First-principles data

crystal & theory & remark & result \\
\hline
Fm-3m LaTe(100) on P4/mmm NbIr(101) & r2SCAN+rVV10 & - & W$_{sep}$ 2.47 J m⁻²; minimum distance across the interface d$_{min}$ 2.80 Å; contact potential difference -1.62 eV \\
cubic LaAlO$_{3}$(110)/monoclinic Cu$_{2}$GeSe$_{3}$(010) & r2SCAN+rVV10 & - & W$_{sep}$ 1.31 J m⁻²; minimum distance across the interface d$_{min}$ 1.85 Å; interfacial dipole -1.91 eV \\
orthorhombic Cs$_{2}$P$_{3}$(001)/rhombohedral Al$_{2}$O$_{3}$(01$\bar{1}$2) & r2SCAN+rVV10 & - & W$_{sep}$ 0.186 J m⁻²; minimum distance across the interface d$_{min}$ 3.23 Å; interfacial dipole -0.457 eV \\
cubic ZnSe(100)/monoclinic Ca$_{3}$WO$_{6}$(001), lattice match 3 & r2SCAN+rVV10 & - & W$_{sep}$ 1.32 J m⁻²; minimum distance across the interface d$_{min}$ 1.88 Å; interfacial dipole 1.88 eV \\
orthorhombic Sb$_{2}$S$_{3}$(100)/orthorhombic BaB$_{2}$Se$_{6}$(001) & r2SCAN+rVV10 & - & W$_{sep}$ 0.222 J m⁻²; minimum distance across the interface d$_{min}$ 3.47 Å; interfacial dipole 0.0181 eV \\
rhombohedral MgAl$_{2}$Se$_{4}$(0001)/orthorhombic Sr$_{3}$P$_{4}$(010) & r2SCAN+rVV10 & - & W$_{sep}$ 0.256 J m⁻²; minimum distance across the interface d$_{min}$ 3.24 Å; interfacial dipole 0.128 eV \\
rhombohedral GeTe(11$\bar{2}$0)/cubic InAs(110) & r2SCAN+rVV10 & - & W$_{sep}$ 0.826 J m⁻²; minimum distance across the interface d$_{min}$ 2.67 Å; interfacial dipole 0.249 eV \\
cubic AlAs(111)A/tetragonal TlInSe$_{2}$(100) & r2SCAN+rVV10 & - & W$_{sep}$ 0.648 J m⁻²; minimum distance across the interface d$_{min}$ 2.42 Å; interfacial dipole -0.372 eV \\
cubic Cs2PtCl6(100) on top of tetragonal Ca4Bi2O(001) & r2SCAN+rVV10 & - & W$_{sep}$ 0.174 J m⁻²; minimum distance across the interface d$_{min}$ 2.98 Å; interfacial dipole -0.433 eV \\
orthorhombic AlInN$_{2}$(100) [wurtzite (11-20)]/cubic SrTiO$_{3}$(100) & r2SCAN+rVV10 & - & W$_{sep}$ 2.96 J m⁻²; minimum distance across the interface d$_{min}$ 1.88 Å; interfacial dipole 0.540 eV \\
orthorhombic BaAg$_{2}$(011)/monoclinic MoTe$_{2}$(001) & r2SCAN+rVV10 & - & W$_{sep}$ 0.921 J m⁻²; minimum distance across the interface d$_{min}$ 3.22 Å; contact potential difference -2.42 eV \\
orthorhombic W$_{2}$C(101)/tetragonal TaRu(101) & r2SCAN+rVV10 & - & W$_{sep}$ 4.89 J m⁻²; minimum distance across the interface d$_{min}$ 2.14 Å; contact potential difference -0.121 eV \\
Im-3m W(110) on Pm-3m BaSnO3(100) & r2SCAN+rVV10 & this method failed a lab check: work of separation & W$_{sep}$ 2.85 J m⁻² \\
cubic Ag(111)/rhombohedral NaYS$_{2}$(0001), lattice match 2 & r2SCAN+rVV10 & this method failed a lab check: work of separation & W$_{sep}$ 0.418 J m⁻² \\
rhombohedral MoS$_{2}$(0001)/orthorhombic CdP$_{2}$(100) & r2SCAN+rVV10 & - & W$_{sep}$ 0.375 J m⁻²; minimum distance across the interface d$_{min}$ 2.88 Å; interfacial dipole 0.0747 eV \\
orthorhombic WTe$_{2}$(001)/HfO$_{2}$(110) [Pca2$_{1}$] & r2SCAN+rVV10 & this method failed a lab check: work of separation & W$_{sep}$ 0.490 J m⁻² \\
hexagonal BN(0001)/cubic BeS(111)B & r2SCAN+rVV10 & - & W$_{sep}$ 0.451 J m⁻²; minimum distance across the interface d$_{min}$ 1.93 Å; interfacial dipole -1.90 eV \\
P42/mnm TiO2(110) on P42/mnm GeO2(110), fit 2 & r2SCAN+rVV10 & - & W$_{sep}$ 2.42 J m⁻²; minimum distance across the interface d$_{min}$ 1.90 Å; interfacial dipole -1.11 eV \\
cubic ZnS(110)/cubic Rb$_{3}$AuO(110) & r2SCAN+rVV10 & - & W$_{sep}$ 0.970 J m⁻²; minimum distance across the interface d$_{min}$ 1.86 Å; interfacial dipole 3.82 eV \\
hexagonal Ti$_{2}$AlC(0001)/cubic YIr$_{2}$(111) & r2SCAN+rVV10 & - & W$_{sep}$ 4.13 J m⁻²; minimum distance across the interface d$_{min}$ 2.60 Å; contact potential difference 1.30 eV \\
I41/amd Mo2N(001) on F-43m LuNiSb(110) & r2SCAN+rVV10 & this method failed a lab check: work of separation & W$_{sep}$ 2.45 J m⁻² \\
cubic Nb(110)/monoclinic CaTiSiO$_{5}$(100) & r2SCAN+rVV10 & this method failed a lab check: work of separation & W$_{sep}$ 1.89 J m⁻² \\
cubic Ag(100)/cubic NaF(100) & r2SCAN+rVV10 & this method failed a lab check: work of separation & W$_{sep}$ 0.355 J m⁻² \\
hexagonal Zn(0001)/trigonal BaMg$_{2}$Sb$_{2}$(0001) & r2SCAN+rVV10 & this method failed a lab check: work of separation & W$_{sep}$ 0.777 J m⁻² \\
cubic CdSe(110)/tetragonal SnO$_{2}$(110) & r2SCAN+rVV10 & - & W$_{sep}$ 0.522 J m⁻²; minimum distance across the interface d$_{min}$ 1.91 Å; interfacial dipole -0.920 eV \\
cubic NbN(100)/cubic CsBr(110), lattice match 2 & r2SCAN+rVV10 & this method failed a lab check: work of separation & W$_{sep}$ 0.464 J m⁻² \\
hexagonal NbN(10$\bar{1}$0)/hexagonal AuSn(10$\bar{1}$0) & r2SCAN+rVV10 & - & W$_{sep}$ 0.879 J m⁻²; minimum distance across the interface d$_{min}$ 2.22 Å; contact potential difference 1.18 eV \\
P213 RuSi(100) on R-3m AgScO2(01-12) & r2SCAN+rVV10 & - & W$_{sep}$ 1.77 J m⁻²; minimum distance across the interface d$_{min}$ 1.77 Å; interfacial dipole 0.614 eV \\
trigonal ThCu$_{2}$P$_{2}$(10$\bar{1}$1)/hexagonal MoTe$_{2}$(0001), lattice match 2 & r2SCAN+rVV10 & - & W$_{sep}$ 0.520 J m⁻²; minimum distance across the interface d$_{min}$ 2.86 Å; interfacial dipole -0.165 eV \\
F-43m ZnS(100) on I41/a SrMoO4(001) & r2SCAN+rVV10 & - & W$_{sep}$ 0.822 J m⁻²; minimum distance across the interface d$_{min}$ 2.16 Å; interfacial dipole 1.02 eV \\
orthorhombic FeP$_{2}$(001)/hexagonal MoSe$_{2}$(0001) & r2SCAN+rVV10 & - & W$_{sep}$ 0.794 J m⁻²; minimum distance across the interface d$_{min}$ 2.42 Å; interfacial dipole 0.179 eV \\
monoclinic ZnWO$_{4}$(010)/tetragonal SrWO$_{4}$(101) & r2SCAN+rVV10 & - & W$_{sep}$ 0.720 J m⁻²; minimum distance across the interface d$_{min}$ 2.05 Å; interfacial dipole 1.37 eV \\